First-principles data

Q: What does r²SCAN+D3(BJ) give for a neutral oxygen-site vacancy (site 2 of 4) in phenacite-type zinc germanate (42-atom host supercell, chemical potentials taken from the elemental phases)?
A: The defect formation energy is 4.1 eV.

Task: estimate the TASK result for an isolated sheet of PoSbBr in P3m1 (1L) (remark: doubtful).
Answer: ionization potential 6.6 eV

Q: What does r2SCAN give for a neutral vanadium-on-silver antisite defect in RbAg₂FeV₂O₈ in P3̄ (calculated in a cell of 42 atoms) (remark: not the ground state)?
A: The net spin moment of the cell is 15 μB and the largest spin moment on one atom is 3.717 μB.

Q: What does r²SCAN+rVV10 give for Ir₄Ni in R3̄m?
A: The volume is 13 Å³ per atom.

Q: What does HISS give for a (110) film of Ti4RhAg (about 8 Å thick)?
A: The calculated band gap is 0.0 eV.

Q: What does r2SCAN give for a neutral calcium-site vacancy in calcium gallate in Fd3̄m (calculated in a cell of 28 atoms)?
A: The mean outward shift of the defect site's first shell of neighbours is 0.043 Å and the largest shift of a host atom is 0.111 Å.

Task: estimate the PBEsol result for the (100) surface of Fe2Pd3Ni in C2/m (15.8 Å film).
Answer: net moment 1.3 μB per atom

Q: What does mBEEF give for CaScIn₆ in P4/mmm?
A: The density of states within about 0.4 eV of the Fermi level is 0.460 states/eV per atom.